monoclinic Ni₂CdO₃ (space group P2₁/m)
functional: r²SCAN+U
volumetric mass density: 7.40 g/cc
E_hull (compound itself excluded from the hull): 69 meV per atom

Au2BrCl (space group C2/m)
functional: r²SCAN+rVV10
volumetric mass density: 8.44 g/cc
E_hull (compound itself excluded from the hull): 37 meV per atom
atomization energy per atom: 2.78 eV/atom

InGa3O3N2 (space group P63mc)
functional: DFT-r2SCAN
volumetric mass density: 6.41 g/cc
E_hull (compound itself excluded from the hull): 37 meV per atom
atomization energy per atom: 4.57 eV/atom

rhombohedral Sb₃AsO₆ (space group R3̄m)
functional: r²SCAN+D4
volumetric mass density: 5.23 g/cc
E_hull (compound itself excluded from the hull): 9 meV per atom

tetragonal NbMnBa₂O₆ (space group I4/mmm)
functional: DFT-PBE
volumetric mass density: 6.26 g/cc
atomization energy per atom: 5.96 eV/atom

TlInCl2 (space group Pnma)
functional: r²SCAN+rVV10
volumetric mass density: 5.59 g/cc
E_hull (compound itself excluded from the hull): 28 meV per atom
atomization energy per atom: 3.01 eV/atom

orthorhombic NiCeP₂ (space group Pmm2)
functional: DFT-r2SCAN
volumetric mass density: 6.33 g/cc
atomization energy per atom: 4.96 eV/atom
electronic density of states at the Fermi level N(EF): 0.51 per eV per atom

monoclinic SrB₂O₃F₂ (space group P2₁)
functional: DFT-PBE
volumetric mass density: 3.93 g/cc
E_hull (compound itself excluded from the hull): 17 meV per atom
atomization energy per atom: 6.16 eV/atom